We ran r²SCAN on cubic Al (space group Fm$\bar{3}$m, no. 225) (under equibiaxial tensile strain in the (100) plane, relaxed along the normal) and found that its tension-positive in-plane direct stress along [010] at the highest stress reached is 7.55 GPa, its in-plane normal stress σ ⊥ [010] at σ$_{max}$ (+ for tension) is 7.55 GPa, its min. Al-Al distance at max. stress (neighbors defined at zero strain) is 2.83 angstrom and its longest Al–Al bond length at peak stress (bonds as defined in the unstrained crystal) is 3.07 angstrom.

We ran ωB97X-D3(BJ) on gaseous GaMe(OiPr)⁺ (singlet, cation of: isopropoxo(methyl)gallium) and found that its zero point energy (ZPE) is 3.675 eV.

We ran rev-vdW-DF2 on solid Zr(C5H5)2(CH6B)2 (CH6B has SMILES [BH3-]C) (molecular crystal, space group Pna21, 4 formula units per primitive cell) (remark: this method missed its lab check on differences between like compounds; this functional's sublimation energies depend on the pseudopotentials) and found that its static sublimation energy without vibrational contributions is 125.1 kJ mol⁻¹, its sublimation enthalpy at 298 K from the static energy with a −2RT correction is 120.2 kJ mol⁻¹, its rigid-molecule static sublimation energy (in-crystal molecular geometry) is 130.7 kJ mol⁻¹ and its energy change on relaxing an isolated molecule from its crystal geometry is -5.6 kJ mol⁻¹.

When the band of the antisymmetric Si-O stretch of O bonded to two Si (one mode per cell) at the reacting site after the step O-H* + SiMe3(NMe2) → O-SiMe3* + HNMe2 on dried amorphous SiO$_2$ with strained, exposed Si sites and 1.4 free OH/nm² (cell area 1.5 nm²) is calculated with rev-vdW-DF2 (remark: one small patch, and a learned potential made the glass; the product may have lower forms), the average length of the stretching bonds is 1.628 angstrom.

When Lu substituting for Al at the 180° domain wall on (11$\bar{2}$0) in wurtzite AlN (armchair IDB, charge state q = 0, defect coverage of 1 per 107 Å² of domain wall) is calculated with r²SCAN+rVV10, the shortest Lu bond length at the most stable site at the domain wall is 2.11 angstrom, the Lu Bader charge at the energetically favored wall site is 1.93 e, the smallest Lu bond length, lower-energy domain is 2.11 angstrom and the Bader charge on Lu in the energetically favoured domain is 1.93 e.

When O on S's site next to a vacancy of S in 2H-MoS2 (space group P63/mmc) (2H polytype, at the measured lattice, charge 0, atom: O with 3 Mo at 2.04 Å, part of the defect) is calculated with PBEsol ΔSCF on r²SCAN geometries (remark: such values missed their lab check), the O 1s BE shift referenced to the oxygen-on-sulfur defect with charge 0 is 0.05 eV.

We ran GGA-PBEsol on tetragonal (P42/nmc) ZrO$_2$ co-doped with 6.25 at.% Y and 6.25 at.% Ta (cation basis) (unstressed, disorder represented by a single Zr$_{28}$Y$_2$Ta$_2$O$_{64}$ quasirandom cell) (remark: the same calculation in r2SCAN+rVV10 missed its lab check) and found that its E − E_Pca2_1 is 17.7 meV per formula unit.

When the reaction [C6H5N]H* + GaMe3 → [C6H5N]GaMe2* + CH4 (GaMe3 = trimethylgallium) at a full inhibitor layer of aniline (bound by aniline → C6H6N* + ½ H2; 2.6 per nm²) on Mo(110) (clean surface) (1.54 nm² slab cell, gas phase at 10 Pa) is calculated with transition-state theory on r²SCAN+rVV10 (remark: not checked against measurements; with estimated vibrations), the log10(net TOF / s⁻¹) at 150 °C, without competing reactions is -10.2, the log10(net TOF / s⁻¹) at 250 °C, without competing reactions is -8.5 and the log10(net TOF / s⁻¹) at 350 °C, without competing reactions is -7.3.

We ran ωB97M-V//ωB97X-D3(BJ) on gaseous WOCl3(NHMe2) (name: trichloro(dimethylamine)oxotungsten) (remark: not checked against measurements; a ground state's spin is unsure) and found that its adiabatic electron affinity E$_{ea}$ is 1.67 eV.

When the isolated neutral Cl–Mo diatomic system (b = 0 trajectory on the lowest electronic state found, as a function of relative translational energy) is calculated with scalar-relativistic CCSD(T) (remark: not checked against measurements), the r$_{min}$ at 1 eV is 1.745 angstrom, the r$_{min}$ at 3 eV is 1.676 angstrom, the r$_{min}$ at 10 eV is 1.519 angstrom, the r$_{min}$ at 30 eV is 1.302 angstrom, the r$_{min}$ at 100 eV is 1.033 angstrom and the r$_{min}$ at 300 eV is 0.796 angstrom.

When the gas-phase dissociation GeCl2(OMe)⁺ → GeCl(OMe) + Cl⁺ is calculated with ωB97M-V//ωB97X-D3(BJ) (remark: not checked against measurements), the ΔE of dissociation at 0 K is 6.74 eV.

When polar orthorhombic (Pca21) ZrO$_2$ with C on 3.12% of the cation sites (stress-free, one Zr$_{31}$CO$_{64}$ SQS, monodomain, 1 = long axis, 3 = polarization direction with fluorite as the nonpolar reference) is calculated with LDA (remark: not checked against measurements), the piezoelectric strain coefficient d$_{33}$ is -2.5 pm/V, the piezoelectric strain coefficient d$_{31}$ is -0.6 pm/V, the piezoelectric strain coefficient d$_{32}$ is -2.7 pm/V, the piezoelectric strain coefficient d$_{15}$ is -1.7 pm/V, the piezoelectric strain coefficient d$_{24}$ is 8.3 pm/V and the clamped-film piezoelectric coefficient d33,f along c is -3.71 pm/V.

When the gas-phase atomization of ZnH to Zn + H is calculated with ωB97M-V//ωB97X-D3(BJ) (remark: not checked against measurements), the BDE at 0 K is 0.90 eV.

We ran HISS on O vacancy near the amorphous HfO$_2$/amorphous Al$_2$O$_3$ interface (0.1 Å into the amorphous Al2O3 from interface 1, total charge 0, reaction: the O vacancy + H2 → 2 H on its cations) (remark: one path at one site in one model; may include a change elsewhere in the stack; not checked against measurements) and found that its FS energy referenced to the separated reactants, neutral site and gas-phase H$_2$ is -1.79 eV.

When the reaction O-H* + Si(nPr)(OMe)3 → O-Si(nPr)(OMe)2* + MeOH (Si(nPr)(OMe)3 = trimethoxy(propyl)silane) on amorphous HfO2 with 6.7 OH per nm² (1.19 nm² cell, gas at 10 Pa) is calculated with transition-state theory on r²SCAN+rVV10 (remark: this method missed its lab check on sticking probabilities; one patch of a glass that a learned potential made; other bonds change too), the log10 of the backward rate constant (s⁻¹) at 250 °C is 3.9.

When a Co atom (bonded to N and 3 C) of gaseous tricarbonyl(nitrosyl)cobalt (Co(CO)3(NO)) (isolated molecule) is calculated with HSE06 ΔSCF on r²SCAN+rVV10 geometries (remark: less sure for a transition metal in a compound), the core-level Co 2p3/2 binding-energy shift (relative to Co bonded to 7 C in gaseous CoCp(CO)2) is 1.09 eV.

When a Zn atom (neighbours O at 1.92, 1.93 and 2.04 Å; nearest metal In at 2.88 Å; 1.83 Å from the defect) at an O vacancy (charge +1; the missing O was bonded to 3 In and 1 Zn; nearest metals Zn at 1.8 Å, In at 2.3 Å, In at 2.5 Å, In at 2.8 Å and In at 2.9 Å) in amorphous In-Ga-Zn oxide (In:Ga:Zn = 5:1:6) is calculated with r²SCAN (remark: not checked against measurements; a learned potential made the glass; it may ionize in a larger cell; the isotropic part lacks core polarization; this form is never the stable one in HSE06), the isotropic ⁶⁷Zn hyperfine coupling constant is 211 MHz, the ⁶⁷Zn hyperfine coupling A$_{xx}$ (smallest-magnitude principal value) is 202 MHz, the principal ⁶⁷Zn hyperfine coupling constant of intermediate magnitude is 205 MHz and the ⁶⁷Zn HFC tensor principal value of greatest magnitude is 225 MHz.

When the etch step *GaF2 + HCl(g) → *GaF2-Cl + H (on 1 F) (HCl splitting its H-Cl bond) on fluorinated β-Ga2O3(010), with 2.9 terminal F and 8.7 bridging F per nm² (at a site with one Ga that starts bonded to F at 1.75, F at 1.99, O at 1.87, O at 1.87 and O at 2.05 Å, 1.37 nm² cell) is calculated with HSE06-D3(BJ)//r²SCAN+rVV10 (remark: the surface is metastable, as it has a lower form), the calculated pre-reaction bandgap of the thin slab with surface states is 4.51 eV, the highest occupied level of the slab relative to the vacuum level before reaction is -9.85 eV and the pre-reaction lowest unoccupied energy level of the slab with respect to vacuum is -5.34 eV.

We ran r²SCAN+rVV10//rev-vdW-DF2 on cyclo[CH$_2$CH$_2$CH$_2$CH$_2$CH$_2$]* on Ir(211) (remark: the same calculation in rev-vdW-DF2 missed its lab check) and found that its adsorbate binding energy (negative = attractive) is -0.93 eV and its formation energy referenced to gas-phase CH$_4$ and H$_2$ is 2.99 eV.

When a free-standing (111) film of 2 cation layers cut from polar orthorhombic (Pca21) ZrO2 (polar axis c, 1×2 cell, with 1 × (O²⁻ added on the positive face and O²⁻ taken off on the negative face) per 92 Å² cell, faces named by its polarization as cut) is calculated with r²SCAN+rVV10 (remark: not checked against measurements; the film left that phase as it relaxed, and what it became depends on the search), the mean Bader charge of the cations in cation layer 1 from the face the polarization points toward is 2.64 e and the mean Bader charge of the cations in cation layer 2 from the face the polarization points toward is 2.64 e.

We ran r²SCAN+rVV10 on rev-vdW-DF2 geometries on an ordered monolayer of the carboxylic acid C13H10O2 (R-COOH → RCOO* + H*, R = biphenyl-4-yl, H* on a surface anion) on adsorbate-free α-Al$_2$O$_3$(0001) (remark: this kind of calculation missed its lab check) and found that its grafting density σ with minimum energy per molecule (σ = 2.56, 3.41 or 5.11) is 3.41 molecules/nm².

We ran r²SCAN-D4//ωB97X-D3(BJ) on the gas-phase dissociative electron attachment e⁻ + nBuSH → nBu⁻ + SH (parent molecule: 1-butanethiol) (remark: not checked against measurements) and found that its thermodynamic threshold (T = 0 K) is 3.08 eV.

We ran harmonic transition-state theory on optB88-vdW//rev-vdW-DF2 on the dissociation of adsorbed SiBrCl$_3$ into adsorbed SiBrCl$_2$ and adsorbed Cl on the Si-terminated (021) surface of C49-TiSi$_2$ (indexed with a < c < b) (remark: the same calculation in rev-vdW-DF2 missed its lab check on barriers) and found that its log10 k$_{fwd}$ (s⁻¹) at 200 °C is 5.9, its log10 k$_{fwd}$ (s⁻¹) at 300 °C is 7.0, its log10 k$_{fwd}$ (s⁻¹) at 400 °C is 7.8, its lg(k$_{rev}$/s⁻¹) at 300 °C, site-normalised, unit coverages is -3.0 and its log10 of the reaction probability per gas-surface collision at 300 °C is -5.6.

When the transfer of SiCl$_2$ from adsorbed cyclo[C(CH$_2$CH$_3$)(SiCl$_2$)CHCHCHCH] to the Si-terminated (111) face of NiSi$_2$ to leave an adsorbed EtCp ligand is calculated with r²SCAN+rVV10//rev-vdW-DF2 (remark: the same calculation in rev-vdW-DF2 missed its lab check), the activation energy from the adsorbed reactant is 1.62 eV.